With r2SCAN+rVV10, we obtain for SnSi3O6 [R3] (R3 order with 50% unlike pairs) an energy relative to the R3 ordering with 46% unlike pairs of -227.5 meV per atom.